Relaxed structures from a DFT study of an Al vacancy near the interface of Al2O3 on Al0.25Ga0.75N(0001)

They can include metastable forms and reference structures, such as a clean host or a free molecule. Learned potentials proposed many of the starting structures, and made any amorphous part.

A periodic cell (Al70Ga56H4N75O79, charge +1), relaxed in r2SCAN:
284
Lattice="11.4785 0 0 -0.4415 11.47 0 -0.3357 -0.4538 23.5157" pbc="T T T"
N 3.466 0.946 0.024
N 8.706 2.414 0.134
N 2.51 4.031 0.105
N 10.932 4.818 0.091
N 7.83 5.511 0.055
N 0.787 10.113 0.058
N 0.344 1.712 0.196
N 4.699 6.304 0.198
N 6.916 8.604 0.182
N 3.934 9.353 0.237
N 6.536 0.164 0.258
N 1.724 7.105 0.266
N 10.036 7.863 0.318
N 9.115 10.94 0.323
Ga 2.564 10.654 0.501
Al 5.198 1.482 0.71
Ga 2.154 2.242 0.739
Ga 10.445 3.037 0.73
Ga 7.33 3.734 0.677
Ga 4.313 4.47 0.747
Ga 1.193 5.278 0.789
Ga 9.553 6.014 0.791
Ga 6.53 6.772 0.772
Al 3.475 7.581 0.824
Ga 0.342 8.363 0.833
Al 5.67 9.86 0.833
Ga 10.942 11.375 0.789
Al 8.267 0.737 0.863
Ga 8.663 9.111 0.887
N 5.327 1.416 2.571
N 11.435 -0.035 2.736
N 8.255 0.684 2.744
N 10.49 2.994 2.683
N 7.376 3.744 2.674
N 4.254 4.45 2.705
N 1.211 5.33 2.738
N 9.591 6.03 2.747
N 6.497 6.801 2.729
N 3.385 7.568 2.718
N 5.664 9.896 2.727
N 0.397 8.329 2.781
N 8.736 9.115 2.807
N 2.649 10.832 2.824
N 3.239 0.488 3.142
Al 6.502 0.206 3.334
Ga 0.414 1.801 3.329
Ga 8.708 2.488 3.342
Ga 5.598 3.148 3.304
Ga 2.466 3.909 3.296
Ga 4.735 6.231 3.345
Ga 10.925 4.765 3.369
Ga 7.811 5.499 3.352
Al 1.674 7.044 3.383
Ga 10.04 7.797 3.382
Ga 6.973 8.572 3.402
Ga 4.029 9.221 3.43
Ga 9.153 10.929 3.394
Ga 0.599 10.078 3.492
N 6.521 0.169 5.23
N 0.312 1.731 5.285
N 8.774 2.476 5.298
N 5.631 3.201 5.261
N 2.523 3.951 5.254
N 10.912 4.708 5.324
N 7.798 5.542 5.301
N 4.78 6.301 5.294
N 1.655 7.028 5.27
N 10.027 7.836 5.325
N 6.983 8.56 5.346
N 3.834 9.369 5.308
N 9.178 10.841 5.337
N 3.383 0.85 5.416
N 0.814 10.112 5.361
Ga 8.275 0.685 5.924
Ga 5.145 1.411 5.873
Ga 2.106 2.165 5.942
Al 10.493 2.961 5.936
Ga 7.394 3.725 5.907
Ga 4.303 4.478 5.869
Ga 1.211 5.232 5.939
Ga 9.588 6.018 5.921
Al 6.518 6.798 5.904
Ga 3.416 7.548 5.937
Al 8.731 9.087 5.932
Ga 5.644 9.88 5.936
Ga 11.379 -0.057 5.976
Ga 0.333 8.295 5.965
Al 2.544 10.614 5.973
N 5.164 1.438 7.849
N 10.492 2.898 7.845
N 4.258 4.485 7.812
N 6.525 6.802 7.788
N 8.748 9.094 7.822
N -0.061 -0.053 7.92
N 8.282 0.7 7.877
N 2.045 2.227 7.931
N 7.431 3.694 7.859
N 1.246 5.218 7.911
N 9.61 6.007 7.857
N 3.427 7.61 7.872
N 0.338 8.304 7.895
N 5.578 9.867 7.868
N 2.554 10.569 7.858
Ga 5.62 3.224 8.431
Ga 4.754 6.281 8.413
Ga 6.958 8.608 8.444
Ga 6.497 0.193 8.505
Ga 3.393 0.913 8.492
Al 0.326 1.69 8.548
Al 8.742 2.445 8.458
Al 2.565 3.961 8.479
Ga 10.901 4.713 8.501
Ga 7.831 5.514 8.464
Ga 1.672 7.039 8.515
Ga 10.044 7.784 8.514
Al 3.853 9.361 8.492
Ga 9.187 10.882 8.503
Ga 0.797 10.084 8.557
N 8.773 2.463 10.342
N 4.763 6.273 10.329
N 5.599 3.269 10.369
N 2.649 3.979 10.388
N 7.807 5.531 10.411
N 6.935 8.69 10.374
N 3.854 9.404 10.38
N 9.209 10.88 10.445
N 6.458 0.2 10.466
N 3.364 0.885 10.473
N 0.296 1.679 10.494
N 10.872 4.692 10.472
N 1.687 7.024 10.483
N 10.055 7.755 10.455
N 0.841 10.041 10.512
Ga 7.4 3.709 10.913
Ga 1.23 5.194 10.893
Ga 5.117 1.512 11.023
Al 10.452 2.927 11.045
Al 4.38 4.558 10.985
Ga 6.498 6.857 10.96
Ga 3.49 7.588 10.98
Ga 8.742 9.105 11.002
Al 5.596 9.902 10.992
Ga 8.276 0.682 11.066
Ga 2.082 2.223 11.058
Ga 0.333 8.252 11.149
Al 2.549 10.598 11.113
Ga -0.068 -0.183 11.19
Ga 9.534 6.004 11.171
H 8.316 0.688 12.6
O 7.339 3.367 12.748
O 4.745 4.768 12.742
O 1.159 4.993 12.723
O 6.593 7.335 12.726
O 5.342 9.899 12.731
O 4.733 2.03 12.846
O 3.867 7.468 12.782
O 9.062 8.963 12.823
O 10.406 2.979 12.871
O 2.591 10.794 12.909
O 1.867 2.424 12.983
O 9.001 6.108 13.002
O 0.23 7.881 13.049
O -0.251 10.734 12.993
Al 5.692 3.394 13.618
Al 8.152 7.646 13.554
Al 8.763 2.854 13.747
Al 0.516 3.559 13.665
Al 5.316 8.284 13.694
Al 3.984 6.022 13.808
Al 0.833 6.379 13.783
Al 4.173 10.733 13.822
Al 10.569 9.199 13.944
Al 3.317 2.178 13.98
Al 1.141 11.168 14.184
O 8.685 1.286 14.625
O -0.367 5.369 14.605
O 2.398 6.176 14.661
O 5.54 0.401 14.812
O 4.135 3.562 14.833
Al 9.33 5.705 14.787
O 6.958 8.56 14.754
O 5.095 6.77 14.926
O 4.234 9.304 14.857
O 3.089 0.71 15.001
O 9.594 7.604 14.983
O 0.434 0.812 15.056
O 6.677 2.92 15.085
O 9.027 3.954 15.056
O 0.757 9.662 15.12
O 9.472 10.196 15.12
Al 10.163 0.45 15.257
Al 7.038 1.093 15.432
O 0.857 3.365 15.401
O 7.524 5.856 15.52
Al 7.993 9.551 15.84
Al 6.506 7.236 16.009
Al 7.495 4.144 16.176
Al 4.502 0.767 16.343
Al -0.12 4.751 16.33
Al 2.347 6.359 16.427
O 7.258 11.018 16.411
Al 0.548 1.939 16.545
Al 4.026 9.038 16.543
Al 4.347 3.88 16.575
O 10.308 1.284 16.783
O 9.742 5.702 16.827
O 2.514 8.108 16.751
Al 0.992 9.128 16.768
O 0.736 6.144 16.901
Al 9.645 7.484 16.891
O 6.137 1.349 17.035
O 7.984 8.179 16.983
O 3.809 2.285 17.121
O 5.924 4.441 17.222
O 5.306 7.964 17.222
O 3.265 5.126 17.298
O 10.811 8.785 17.29
O 3.942 10.669 17.294
O -0.218 3.421 17.549
O 8.477 3.71 17.668
Al 7.151 0.303 17.93
Al 9.6 2.392 17.945
O 1.509 1.344 17.992
O 1.573 9.825 18.362
Al 9.068 5.258 18.549
O 8.475 1.117 18.651
Al 3.252 2.255 18.793
O 9.725 7.145 18.87
Al 5.063 7.594 18.937
Al 5.88 4.561 19.039
Al 10.258 9.204 18.956
Al 1.502 -0.069 19.085
O 5.889 10.719 19.09
O 2.092 3.607 19.22
Al 2.918 5.236 19.233
O 8.672 10.028 19.211
Al 4.076 10.589 19.193
O -0.643 10.923 19.175
Al 0.264 3.37 19.327
O 4.639 5.937 19.311
O 3.744 8.747 19.303
O 1.682 6.581 19.363
O 3.391 0.547 19.474
O 10.548 2.067 19.477
O 4.771 3.212 19.522
O 10.628 4.854 19.507
Al 1.939 8.381 19.513
Al 9.836 0.398 19.554
O 7.516 5.145 19.565
Al -0.184 6.587 19.681
Al 7.097 9.614 19.716
O 6.486 8.02 19.809
O 0.114 8.453 19.948
O 1.566 -0.323 21.017
O 6.697 2 21.194
O 0.525 3.524 21.215
O 3.024 5.061 21.174
O 3.97 10.562 21.201
O 9.284 0.538 21.285
O 2.033 8.611 21.348
O 3.386 2.226 21.422
Al 5.218 2.87 21.403
O 5.783 4.693 21.411
Al 3.171 0.418 21.488
O 8.914 3.778 21.459
Al 7.577 5.058 21.494
O 10.824 6.309 21.453
O 7.226 9.683 21.492
O 8.017 6.852 21.599
O 4.821 7.566 21.609
O 10.017 9.212 21.626
Al 0.441 9.528 21.574
Al 8.315 2.048 21.747
Al 2.218 3.572 21.724
Al 10.573 4.481 21.679
Al 6.624 7.998 21.745
Al 4.458 5.819 21.838
Al 3.677 8.928 21.843
Al 9.624 7.469 22.001
Al 8.735 10.41 22.015
H 0.04 1.247 22.688
H 6.248 -0.329 22.75
H 1.35 6.669 22.76
N 5.23 2.749 23.51

A periodic cell (Al70Ga56H4N75O79, charge +2, net moment 1 μB), relaxed in r2SCAN:
284
Lattice="11.4785 0 0 -0.4415 11.47 0 -0.3357 -0.4538 23.5157" pbc="T T T"
N 5.585 3.203 0.001
N 0.793 10.101 0.048
N 2.537 4.01 0.092
N 10.956 4.795 0.127
N 7.853 5.504 0.074
N 0.346 1.682 0.18
N 8.725 2.404 0.164
N 4.713 6.299 0.211
N 6.922 8.597 0.191
N 3.954 9.339 0.241
N 6.551 0.158 0.278
N 1.738 7.092 0.282
N 10.045 7.851 0.332
N 9.114 10.924 0.335
Al 5.201 1.468 0.638
Ga 2.179 2.184 0.671
Ga 7.359 3.732 0.691
Ga 2.566 10.639 0.715
Ga 10.479 3.008 0.762
Ga 4.32 4.472 0.758
Ga 1.23 5.262 0.804
Ga 9.579 6.007 0.817
Ga 6.543 6.768 0.785
Al 3.488 7.587 0.849
Ga 10.955 11.344 0.808
Al 8.284 0.722 0.885
Ga 0.357 8.365 0.856
Ga 8.668 9.095 0.906
Al 5.666 9.844 0.856
N 5.452 1.483 2.551
N 1.958 2.349 2.601
N 2.485 10.442 2.639
N 10.498 2.978 2.72
N 7.402 3.742 2.694
N 4.312 4.497 2.721
N 6.522 6.803 2.743
N 3.402 7.56 2.74
N 8.249 0.684 2.772
N 1.236 5.324 2.76
N 9.611 6.019 2.772
N 0.38 8.31 2.8
N 8.72 9.095 2.828
N 5.662 9.897 2.752
N 10.936 11.375 2.759
Ga 5.636 3.238 3.342
Al 6.534 0.153 3.377
Ga 0.329 1.685 3.385
Ga 8.723 2.481 3.365
Ga 2.557 4.013 3.368
Ga 10.952 4.754 3.381
Ga 7.835 5.516 3.363
Ga 4.753 6.29 3.355
Al 1.68 7.062 3.38
Ga 10.063 7.808 3.388
Ga 6.952 8.577 3.41
Ga 3.894 9.358 3.378
Ga 0.768 10.121 3.43
Ga 9.161 10.888 3.408
N 6.521 0.18 5.271
N 0.297 1.725 5.331
N 8.773 2.479 5.342
N 5.637 3.222 5.288
N 2.537 3.988 5.307
N 10.924 4.712 5.346
N 7.806 5.55 5.321
N 4.79 6.316 5.316
N 1.659 7.044 5.282
N 10.027 7.842 5.343
N 3.836 9.385 5.316
N 3.38 0.891 5.429
N 6.983 8.565 5.368
N 0.81 10.124 5.363
N 9.163 10.846 5.376
Ga 8.279 0.687 5.94
Ga 5.128 1.43 5.87
Ga 2.105 2.184 5.931
Al 10.505 2.969 5.948
Ga 7.401 3.744 5.916
Ga 4.309 4.511 5.896
Ga 9.602 6.03 5.918
Al 6.522 6.809 5.912
Ga 3.424 7.58 5.922
Ga 0.34 8.327 5.945
Al 8.728 9.083 5.933
Ga 5.621 9.864 5.919
Al 2.543 10.641 5.931
Ga -0.085 -0.075 5.97
Ga 1.219 5.263 5.95
N 4.265 4.501 7.839
N 6.527 6.815 7.806
N 8.749 9.094 7.842
N -0.055 -0.047 7.941
N 5.158 1.459 7.866
N 2.04 2.245 7.945
N 10.499 2.918 7.869
N 7.429 3.717 7.882
N 1.251 5.237 7.932
N 9.614 6.017 7.867
N 3.433 7.621 7.88
N 0.341 8.318 7.899
N 5.576 9.87 7.877
N 2.557 10.586 7.855
N 8.284 0.712 7.97
Al 8.756 2.502 8.424
Ga 5.615 3.244 8.435
Ga 4.753 6.298 8.421
Ga 6.955 8.615 8.445
Ga 6.446 0.184 8.454
Ga 3.376 0.924 8.476
Al 0.334 1.7 8.545
Al 2.567 3.975 8.48
Ga 10.915 4.739 8.498
Ga 7.838 5.542 8.463
Ga 1.679 7.059 8.505
Ga 10.061 7.787 8.511
Al 3.845 9.371 8.483
Ga 0.811 10.09 8.548
Ga 9.226 10.854 8.469
N 4.768 6.28 10.348
N 8.78 2.501 10.365
N 5.594 3.279 10.381
N 2.654 3.989 10.395
N 7.817 5.551 10.421
N 6.937 8.705 10.383
N 3.859 9.421 10.386
N 6.453 0.211 10.502
N 3.363 0.89 10.478
N 0.299 1.686 10.505
N 10.879 4.714 10.474
N 1.694 7.043 10.484
N 10.058 7.768 10.465
N 0.838 10.053 10.524
N 9.21 10.891 10.501
Ga 8.268 0.698 10.586
Ga 7.373 3.753 10.9
Ga 1.242 5.216 10.882
Ga 5.093 1.534 11.025
Al 10.49 2.958 11.036
Al 4.372 4.569 11
Ga 6.498 6.869 10.965
Ga 3.493 7.6 10.979
Ga 8.736 9.085 11.016
Al 5.591 9.891 11.008
Ga 2.091 2.24 11.059
Ga 0.34 8.26 11.148
Al 2.55 10.604 11.11
Ga -0.036 -0.163 11.209
Ga 9.546 6.015 11.182
O 7.326 3.344 12.728
O 1.184 5.013 12.711
O 6.607 7.339 12.732
O 4.731 4.739 12.776
O 3.886 7.489 12.781
O 9.051 8.967 12.839
O 5.365 9.92 12.752
O 4.745 1.997 12.854
O 10.417 3.017 12.855
O 2.58 10.774 12.917
O 1.886 2.439 12.986
O 9.002 6.083 13.022
O -0.286 10.746 13.022
O 0.231 7.876 13.051
H 8.598 0.451 13.473
Al 5.688 3.353 13.639
Al 8.16 7.631 13.571
Al 8.78 2.968 13.685
Al 0.543 3.598 13.663
Al 5.335 8.284 13.709
Al 3.997 6.044 13.799
Al 0.852 6.381 13.788
Al 4.15 10.701 13.836
Al 3.321 2.142 13.991
Al 10.578 9.148 13.967
O 8.768 1.111 14.163
Al 1.154 11.129 14.195
O -0.351 5.342 14.584
O 2.421 6.159 14.655
O 5.466 0.392 14.836
Al 9.355 5.704 14.822
O 6.966 8.566 14.764
O 4.228 3.447 14.884
O 5.117 6.765 14.918
O 4.244 9.284 14.87
O 3.058 0.687 15.019
O 9.611 7.603 14.982
O 0.481 0.797 15.055
O 6.824 2.811 15.064
O 9.057 3.923 15.069
O 0.726 9.63 15.122
O 9.451 10.186 15.111
Al 10.268 0.398 15.185
O 0.893 3.367 15.386
Al 6.887 1.067 15.523
O 7.527 5.829 15.518
Al 7.982 9.558 15.864
Al 6.512 7.223 16.018
Al 7.516 4.128 16.203
Al -0.096 4.747 16.329
Al 4.382 0.745 16.409
Al 2.356 6.356 16.424
O 7.272 11.1 16.35
O 10.153 1.446 16.54
Al 0.538 1.952 16.515
Al 4.32 3.842 16.624
Al 4.023 9.012 16.563
O 2.507 8.1 16.726
O 9.75 5.694 16.795
Al 0.979 9.106 16.787
O 0.731 6.169 16.856
Al 9.652 7.478 16.92
O 7.983 8.174 16.977
O 6.054 1.316 17.094
O 3.75 2.273 17.209
O 5.932 4.38 17.211
O 5.314 7.941 17.223
O 3.253 5.113 17.291
O 10.787 8.798 17.301
O 3.913 10.637 17.299
O -0.196 3.406 17.532
O 8.488 3.717 17.678
O 1.379 1.224 17.896
Al 9.608 2.394 17.919
Al 7.139 0.299 17.958
O 1.557 9.793 18.371
O 8.5 1.101 18.606
Al 9.09 5.257 18.565
O 9.72 7.113 18.851
Al 3.399 2.278 18.956
Al 5.922 4.564 19.047
Al 5.066 7.575 18.95
Al 10.251 9.197 18.992
Al 1.485 -0.085 19.067
O 5.881 10.689 19.074
O 2.129 3.566 19.225
Al 2.919 5.23 19.244
O 8.646 10.02 19.172
Al 4.056 10.552 19.212
O -0.662 10.901 19.205
Al 0.283 3.352 19.324
O 4.655 5.905 19.278
O 1.679 6.557 19.35
O 3.733 8.714 19.259
O 3.376 0.528 19.443
O 10.555 2.049 19.436
O 10.659 4.843 19.465
Al 1.933 8.36 19.53
Al 9.832 0.39 19.569
O 4.872 3.193 19.552
O 7.543 5.141 19.572
Al -0.184 6.567 19.697
Al 7.091 9.597 19.728
O 6.496 8 19.806
O 0.106 8.415 19.953
O 1.569 -0.338 21.005
O 6.726 1.979 21.22
O 0.536 3.518 21.205
O 3.051 5.046 21.16
O 3.967 10.531 21.169
O 9.285 0.528 21.289
O 2.037 8.591 21.344
O 3.408 2.208 21.365
O 5.806 4.698 21.428
Al 3.166 0.375 21.514
Al 5.266 2.871 21.45
O 8.936 3.767 21.472
Al 7.599 5.059 21.523
O 10.804 6.275 21.455
O 7.22 9.681 21.495
O 8.018 6.85 21.609
O 4.818 7.557 21.588
O 10.001 9.197 21.604
Al 0.458 9.525 21.616
Al 2.234 3.564 21.726
Al 10.593 4.457 21.733
Al 8.338 2.04 21.784
Al 6.621 7.991 21.761
Al 4.469 5.816 21.862
Al 3.664 8.919 21.892
Al 9.628 7.459 22.021
Al 8.734 10.395 22.033
H -0.024 1.196 22.674
H 6.282 -0.349 22.771
H 1.368 6.666 22.777
N 3.162 0.448 23.513

A periodic cell (Al70Ga56H4N75O79, charge -1, net moment 2 μB), relaxed in r2SCAN:
284
Lattice="11.4785 0 0 -0.4415 11.47 0 -0.3357 -0.4538 23.5157" pbc="T T T"
N 0.801 10.097 0.046
N 2.535 4.012 0.102
N 10.956 4.797 0.126
N 7.849 5.501 0.062
N 0.351 1.682 0.173
N 8.721 2.4 0.151
N 4.715 6.3 0.204
N 6.927 8.593 0.182
N 3.957 9.333 0.24
N 6.552 0.146 0.257
N 1.74 7.089 0.287
N 10.047 7.848 0.328
N 9.118 10.923 0.33
Al 5.208 1.467 0.721
Ga 2.194 2.175 0.68
Ga 7.343 3.724 0.698
Ga 2.579 10.647 0.727
Ga 10.476 3.002 0.758
Ga 4.327 4.464 0.763
Ga 1.23 5.256 0.817
Ga 9.573 6.004 0.819
Ga 6.544 6.767 0.786
Ga 10.96 11.344 0.809
Al 8.271 0.719 0.886
Al 3.492 7.585 0.856
Ga 0.361 8.365 0.861
Ga 8.67 9.096 0.905
Al 5.671 9.847 0.854
N 5.38 1.454 2.547
N 1.956 2.346 2.596
N 2.487 10.431 2.636
N 10.5 2.974 2.71
N 7.405 3.756 2.687
N 4.319 4.495 2.719
N 6.526 6.806 2.74
N 3.406 7.558 2.743
N 5.669 9.895 2.741
N 8.265 0.67 2.763
N 1.237 5.322 2.767
N 9.615 6.019 2.77
N 0.383 8.307 2.802
N 8.726 9.088 2.821
N 10.945 11.369 2.754
Al 6.48 0.213 3.324
Ga 8.708 2.475 3.348
Ga 5.621 3.15 3.302
Ga 0.333 1.682 3.386
Ga 2.568 3.998 3.365
Ga 10.95 4.746 3.384
Ga 7.832 5.506 3.364
Ga 4.759 6.276 3.356
Al 1.685 7.059 3.385
Ga 10.064 7.805 3.391
Ga 6.95 8.588 3.41
Ga 3.906 9.369 3.377
Ga 0.776 10.122 3.436
Ga 9.159 10.89 3.402
N 6.513 0.178 5.237
N 0.29 1.721 5.328
N 8.771 2.477 5.314
N 5.635 3.213 5.273
N 2.535 3.981 5.306
N 10.921 4.705 5.347
N 7.805 5.545 5.32
N 4.791 6.31 5.317
N 1.659 7.038 5.284
N 10.026 7.834 5.343
N 3.835 9.382 5.316
N 6.982 8.563 5.364
N 0.808 10.117 5.366
N 9.166 10.836 5.357
N 3.363 0.882 5.477
Ga 8.266 0.68 5.92
Ga 5.122 1.417 5.861
Ga 2.1 2.174 5.944
Ga 7.394 3.726 5.91
Ga 4.317 4.493 5.89
Ga 9.597 6.021 5.924
Al 6.524 6.806 5.912
Ga 3.428 7.578 5.922
Ga 0.338 8.321 5.949
Al 8.727 9.085 5.936
Ga 5.625 9.881 5.919
Al 2.54 10.639 5.947
Ga 11.382 -0.081 5.978
Al 10.489 2.957 5.952
Ga 1.218 5.252 5.954
N 4.264 4.491 7.839
N 6.529 6.805 7.804
N 8.748 9.094 7.835
N -0.064 -0.054 7.937
N 8.282 0.703 7.888
N 5.171 1.445 7.864
N 10.486 2.904 7.867
N 7.433 3.699 7.874
N 1.245 5.227 7.936
N 9.612 6.008 7.87
N 3.43 7.613 7.88
N 0.337 8.308 7.9
N 5.579 9.872 7.874
N 2.551 10.568 7.866
N 2.032 2.242 7.959
Ga 5.622 3.226 8.436
Ga 4.754 6.289 8.416
Ga 6.955 8.616 8.442
Ga 6.494 0.195 8.5
Ga 3.388 0.917 8.462
Al 8.739 2.446 8.463
Al 2.565 3.966 8.485
Ga 10.902 4.715 8.506
Ga 7.834 5.517 8.466
Ga 1.675 7.05 8.511
Ga 10.05 7.787 8.511
Al 3.852 9.368 8.484
Ga 9.187 10.884 8.502
Al 0.323 1.69 8.551
Ga 0.8 10.087 8.551
N 4.766 6.276 10.34
N 8.772 2.464 10.352
N 5.601 3.271 10.383
N 2.652 3.984 10.402
N 7.809 5.533 10.421
N 6.936 8.693 10.381
N 3.856 9.407 10.384
N 6.46 0.2 10.473
N 3.364 0.886 10.472
N 0.293 1.678 10.507
N 10.872 4.693 10.485
N 1.689 7.027 10.492
N 10.057 7.755 10.462
N 0.842 10.041 10.52
N 9.208 10.88 10.454
Ga 7.4 3.711 10.917
Ga 1.232 5.197 10.893
Ga 5.115 1.51 11.016
Ga 2.085 2.222 11.049
Al 10.452 2.927 11.048
Al 4.381 4.56 10.989
Ga 6.501 6.861 10.959
Ga 3.493 7.594 10.979
Ga 8.743 9.105 11.001
Al 5.595 9.905 10.993
Ga 8.274 0.682 11.067
Ga 0.336 8.255 11.149
Al 2.551 10.602 11.108
Ga -0.067 -0.184 11.189
Ga 9.536 6.004 11.174
H 8.315 0.695 12.602
O 1.159 4.986 12.726
O 6.597 7.333 12.731
O 5.346 9.899 12.737
O 7.34 3.369 12.757
O 4.742 4.762 12.753
O 3.872 7.473 12.786
O 9.064 8.96 12.828
O 4.737 2.022 12.852
O 10.407 2.973 12.877
O 2.594 10.789 12.913
O 1.874 2.418 12.986
O 9.004 6.105 13.012
O -0.25 10.727 12.998
O 0.232 7.875 13.056
Al 5.693 3.386 13.624
Al 8.156 7.642 13.557
Al 0.523 3.548 13.663
Al 5.322 8.283 13.698
Al 8.763 2.85 13.75
Al 3.988 6.026 13.806
Al 0.834 6.37 13.785
Al 4.174 10.729 13.83
Al 10.572 9.192 13.948
Al 3.322 2.168 13.984
Al 1.142 11.162 14.185
O 8.687 1.281 14.627
O -0.367 5.361 14.606
O 2.404 6.168 14.656
O 5.542 0.398 14.821
O 4.144 3.542 14.846
Al 9.333 5.702 14.798
O 6.965 8.556 14.758
O 5.101 6.766 14.924
O 4.243 9.301 14.867
O 3.093 0.702 15.007
O 9.598 7.602 14.99
O 0.437 0.809 15.052
O 6.683 2.912 15.091
O 9.028 3.949 15.058
O 0.756 9.658 15.125
O 9.476 10.193 15.122
Al 10.167 0.447 15.255
Al 7.042 1.086 15.439
O 0.863 3.357 15.399
O 7.524 5.848 15.526
Al 8.003 9.542 15.846
Al 6.511 7.23 16.013
Al 7.498 4.136 16.186
Al -0.114 4.742 16.33
Al 4.505 0.761 16.359
Al 2.354 6.353 16.425
O 7.264 11.009 16.411
Al 0.556 1.929 16.551
Al 4.354 3.868 16.589
Al 4.03 9.031 16.558
O 2.514 8.103 16.733
O 10.31 1.281 16.778
O 9.746 5.696 16.821
Al 0.993 9.122 16.775
O 0.74 6.142 16.885
Al 9.651 7.478 16.909
O 6.149 1.341 17.042
O 7.987 8.168 16.983
O 3.818 2.276 17.144
O 5.934 4.425 17.235
O 5.314 7.951 17.22
O 3.27 5.12 17.287
O 10.811 8.785 17.297
O 3.953 10.663 17.295
O -0.206 3.409 17.545
O 8.491 3.702 17.666
Al 7.163 0.292 17.936
O 1.503 1.316 17.981
Al 9.614 2.385 17.951
O 1.573 9.812 18.361
O 8.488 1.11 18.65
Al 9.082 5.251 18.555
Al 3.294 2.25 18.836
O 9.729 7.135 18.864
Al 5.071 7.585 18.942
Al 10.271 9.202 18.978
Al 1.518 -0.079 19.094
Al 5.897 4.555 19.064
O 5.901 10.705 19.087
O 2.106 3.597 19.204
Al 2.929 5.227 19.24
O 8.676 10.024 19.189
Al 4.084 10.572 19.213
O -0.635 10.919 19.182
Al 0.277 3.372 19.332
O 4.65 5.924 19.29
O 3.744 8.732 19.251
O 1.691 6.567 19.355
O 3.404 0.531 19.46
O 10.56 2.064 19.48
O 4.795 3.201 19.531
O 10.649 4.855 19.474
Al 1.948 8.37 19.523
Al 9.846 0.391 19.563
O 7.539 5.132 19.57
Al -0.179 6.577 19.69
Al 7.11 9.601 19.717
O 6.503 8.007 19.797
O 0.125 8.431 19.95
O 1.584 -0.342 21.006
O 6.723 2.012 21.19
O 0.544 3.54 21.21
O 3.048 5.048 21.165
O 3.982 10.529 21.174
O 9.289 0.525 21.287
O 2.052 8.591 21.34
O 3.391 2.209 21.399
Al 5.235 2.862 21.438
O 5.799 4.699 21.4
Al 3.184 0.382 21.534
O 8.941 3.771 21.471
Al 7.596 5.052 21.519
O 10.818 6.287 21.455
O 7.237 9.673 21.486
O 8.025 6.847 21.599
O 4.825 7.561 21.583
O 10.014 9.197 21.605
Al 0.472 9.521 21.622
Al 2.238 3.566 21.744
Al 10.595 4.467 21.736
Al 8.331 2.041 21.774
Al 6.628 7.991 21.757
Al 4.469 5.818 21.858
Al 3.675 8.923 21.899
Al 9.632 7.461 22.019
Al 8.743 10.396 22.032
H -0.018 1.193 22.669
H 6.264 -0.36 22.751
H 1.371 6.658 22.782
N 3.166 0.442 23.506
N 5.244 2.748 23.498
